First-principles data

At the r²SCAN level, the (0001) surface of rhombohedral Y₂Po₃ [#166] shows an E_vac − E_VBM of 5.5 eV. At the r2SCAN, against HSE06's band edges level, the Hᵢ defect in orthorhombic RbAlTiO₄ [#33] shows a donor level below the CBM of 1.64 eV, an acceptor ionization energy ΔE_A from the valence band edge of 4.51 eV, an ionization energy of the deepest defect level, measured from the nearer band edge of 1.64 eV and a formation energy of H_i⁺ at the VBM relative to H₂ gas of -2.35 eV. At the r²SCAN level, the (0001) surface of WRu3 [P63/mmc] shows a r2SCAN energy change on adsorption of H₂O without dissociation of -0.59 eV. At the r²SCAN level, cubic cadmium sulfide [#216] shows a calculated density of 4.72 g/cc, a signed distance to the hull of all other phases (positive above) of -414 meV atom⁻¹ and an atomization energy per atom of 2.82 eV atom⁻¹. When CdS (F-43m) is measured, the density is 4.82 g/cm³ (cubic). When CdS (P63mc) is measured, the cohesive energy is 2.84 eV per atom (heats of formation). According to r²SCAN, rhombohedral RbYU₂O₈ [#166] has a rigidity modulus of 50 GPa and an elastic modulus of 132 GPa. At the r²SCAN level, the (110) surface of tetragonal LuZnGaO₄ [#91] shows an E_vac − E_VBM of 5.6 eV. At the r2SCAN+rVV10 level, the neutral V_As defect in triclinic As₉S₇ [#1] (As-rich) shows an E_form of 0.7 eV. According to r2SCAN+rVV10, trigonal LiY₂AgTe₄ [#156] has a rigidity modulus of 15 GPa and an elastic modulus of 40 GPa. According to r²SCAN, trigonal Ni₂BeSi₂ [#164] has a rigidity modulus of 107 GPa and an elastic modulus of 270 GPa. At the HSE level, B4AsP3 [I-42m] shows a calculated bandgap energy of 1.9 eV. At the r²SCAN level, monoclinic zinc metaphosphate (ZnP₂O₆) [#15] shows an electronic part of the relative permittivity at the r²SCAN level of 2.66. According to r²SCAN, the (011) surface of triclinic Be₈Ge₈P₁₅N [#1] (remark: may be polar) has a surface energy per unit area of 1.2 J/m2.